Crystal & Symmetry & System & Method & Result \\
\hline
MoPtAl2 & No. 123 & (001) biaxial strain, ε = -1% & PET-MAD-S 1.6 (machine-learned potential) & average volume per atom 15 Å³/atom \\
BaAuO2 & No. 194 & - & DFT-HSE06 & calculated energy band gap 0.0 eV \\